Within r2SCAN, the 24 Ga atoms in amorphous In-Ga-O with In:Ga = 2:1 (sample 7, generated by quenching, no defect introduced) (remark: not checked against measurements; a learned potential made the glass) is found to have a mean initial-state 1s binding energy of the 14 Ga atoms bound to 4 O minus that of all Ga atoms of 0.05 eV and a mean initial-state 1s binding energy of the 10 Ga atoms bound to 5 O minus that of all Ga atoms of -0.07 eV.

Within r2SCAN, the 12 Ga atoms in a-InGaZnO (In:Ga:Zn = 4:1:1) (sample 7, generated by quenching, no defect introduced) (remark: not checked against measurements; a learned potential made the glass) is found to have a mean initial-state 1s binding energy of the 9 Ga atoms bound to 4 O minus that of all Ga atoms of -0.05 eV and a mean initial-state 1s binding energy of the 3 Ga atoms bound to 5 O minus that of all Ga atoms of 0.15 eV.